Calculated properties

ωB97M-V//r2SCAN+rVV10 predicts that the reaction C-H* + RuO4 → C-(RuO4·H)* at a full inhibitor layer of pivalic acid (bound by tBuCOOH + OH* → C5H9O2* + H2O; 0.7 per nm²) on model SiOCH: methylated a-SiO2, 2.8 Si-CH3 nm⁻², 1.4 OH nm⁻² (slab cell with a surface area of 1.45 nm²) (remark: not checked against measurements; one patch of a glass that a learned potential made; the slab may have a lower form) has an apparent activation energy relative to the separated reactants of 0.92 eV, a transition-state energy relative to the adsorbed state of 1.52 eV, a transition-state destabilization by the inhibitor (positive if raised), inhibited minus uninhibited surface at their respective best sites of 0.13 eV and a ΔE_r for forming the adsorbed products from the non-interacting reactants of -2.05 eV.

HSE06-D3(BJ)//r2SCAN+rVV10 gives the reaction O-H* + Si2Cl6 → O-Si(SiCl3)Cl2* + HCl (first ligand exchange; SiCl3 = trichlorosilyl) on hydroxylated α-Al2O3 substrate, (0001) face, bridging OH site density 15.3 nm⁻² (lateral cell area of 1.37 nm²) (remark: r2SCAN+rVV10 missed its lab check on barriers) a TS energy vs. separated reactants of 0.02 eV.

r2SCAN+rVV10 gives the reaction HfCp(NMe2)3 → Hf(C5H5)(NMe2)2* + NMe2* (HfCp(NMe2)3 = (cyclopentadienyl)tris(dimethylamido)hafnium) at a full inhibitor layer of 2,2,6,6-tetramethyl-3,5-heptanedione (enol) (bound by Hthd → C11H19O2* + ½ H2; 1.9 per nm²) on pristine Ru(0001) (slab cell with a surface area of 1.57 nm²) (remark: not checked against measurements; from a constrained structure, not a true saddle; the inhibitors move aside, over an unknown barrier) an apparent activation energy relative to the separated reactants of 3.79 eV, a transition-state energy relative to the adsorbed state of 4.50 eV and a transition-state destabilization by the inhibitor (positive if raised), inhibited minus uninhibited surface at their respective best sites of 6.28 eV.

rev-vdW-DF2//r2SCAN+rVV10 predicts that the reaction Ru(dmbd)(CO)3 → RuC9H10O3(NH2)* (in which the surface's Si-N bond parts, with what it took from the surface in brackets; Ru(dmbd)(CO)3 = tricarbonyl(2,3-dimethylbutadiene)ruthenium) at a full inhibitor layer of butanal (bound by butanal → C4H8O*; 0.9 per nm²) on amorphous Si3N4 with 4.3×10¹⁴ cm⁻² NH2 and 4.3×10¹⁴ cm⁻² NH (slab cell with a surface area of 1.16 nm²) (remark: not checked against measurements; its edge-sharing tetrahedra may be unusually reactive; one patch of a glass that a learned potential made; the slab has a lower form) has an apparent activation energy relative to the separated reactants of 0.60 eV, a transition-state energy relative to the adsorbed state of 1.30 eV, a transition-state destabilization by the inhibitor (positive if raised), inhibited minus uninhibited surface at their respective best sites of -0.40 eV and a ΔE_r for forming the adsorbed products from the non-interacting reactants of 0.14 eV.